DFT results

## monoclinic ZrO2 (P21/c), Cd on Zr's site, charge -1, spin 1/2, about C1 symmetry, nucleus: Cd with 7 O at 2.16 to 2.48 Å, part of the defect, 2.48 Å from the atom with the most spin
DD-PBE0 on HSE06 geometries results
remark: this charge is never the stable one
spin density integrated over the atom's Voronoi cell: 0.019 electrons

## wurtzite GaN (P63mc), S on N's site next to interstitial F, charge 0, Cs symmetry
HSE06 at r2SCAN's lattice results
average distance between the defect F atom and 2 neighboring Ga atoms: 1.986 Å

## H adsorbed on the Al/Ni-terminated NiAl(110) surface with 22.4 preadsorbed Ni atoms per nm², 0.94 nm² cell
r2SCAN+rVV10//rev-vdW-DF2 results
remark: the same calculation in rev-vdW-DF2 missed its lab check on clean surfaces; may include the slab's own magnetism
formation energy relative to H2(g): -0.68 eV
change in adsorption energy relative to the clean surface (positive = weaker binding): -0.23 eV

## aqueous cleavage of the Si-N bond of Si(NHSiH3)(NH2)2-NH2 (a cluster model of silicon nitride) by the HO2⁻ anion with its O-O bond intact, 3 further explicit waters, etchant at 1 mol/L, associative path
r2SCAN-D4/SMD//B3LYP-D4 results
remark: this method missed its lab check; ωB97M-V's Si-N barriers are far below those from measured etch rates
largest free energy barrier at 25 °C measured from the reactants or any preceding minimum: 35.1 kJ mol⁻¹
lg(k/s⁻¹) per bond from Eyring theory at 25 °C and c(etchant) = 1 mol/L: 6.6

## fivefold-coordinated site on GaF3(01-12), ligand transfer F* + SiCl4 → Cl* + SiFCl3, which hands Cl to a top Ga atom (originally bonded to 5 F; already with 1 Cl in place of as many F), 2.01 nm² cell
HSE06-D3(BJ)//r2SCAN+rVV10 results
remark: not checked against measurements; other bonds change too
ΔE from separated reactants to adsorbed products, prior to desorption: -1.10 eV

## SiH3CH3* dissociation to SiH2CH3* + H* over Si-precovered, Si-terminated NbSi2(10-12) (13.7 adatoms/nm²), 1.53 nm² cell
RPBE//rev-vdW-DF2 results
remark: not checked against measurements; the layer has a lower arrangement that the search missed
Δ_rE for separately adsorbed species: -0.90 eV

## the aqueous cleavage of the Al-N bond of Al(NH2)2(NH3)-NHAl(NH2)2(NH3) (a cluster model of AlN) by F⁻, 3 further explicit waters, etchant at 1 mol/L, a path on which the metal first binds the new group
PBE0-D3(BJ)/SMD//B3LYP-D4 results
remark: this method missed its lab check; the metal has fewer neighbors than in many solids, so may react far more easily than its film; the metal may hold too few waters; ωB97M-V's barriers on metals are below measured ones; forms with a further bridge, which can be much lower, were left out
largest free energy barrier at 25 °C measured from the reactants or any preceding minimum: 62.3 kJ mol⁻¹
lg(k/s⁻¹) per bond from Eyring theory at 25 °C and c(etchant) = 1 mol/L: 1.9

## the gas-phase protolysis ZrCl2F2 + HF → ZrClF3 + HCl
transition-state theory with Eckart tunneling on PBE0-D3(BJ)//ωB97X-D3(BJ) results
remark: the same calculation in ωB97M-V missed its lab check on rates; overstated, as the saddle lies below the reactants
log10 k at 100 °C (high-pressure limit, k in cm³ molecule⁻¹ s⁻¹): -12.2
log10 k at 200 °C (high-pressure limit, k in cm³ molecule⁻¹ s⁻¹): -12.4
log10 k at 300 °C (high-pressure limit, k in cm³ molecule⁻¹ s⁻¹): -12.5
log10 k at 400 °C (high-pressure limit, k in cm³ molecule⁻¹ s⁻¹): -12.5